DFT results

Calculations on monoclinic Bi5SbTe2S7 [Cm] with r2SCAN+D3(BJ) yield a mean nearest-neighbour (NN) distance of tellurium for a coordination number of 3 of 2.993 Å and a mean nearest-neighbour (NN) distance of sulfur for a coordination number of 3 of 2.816 Å.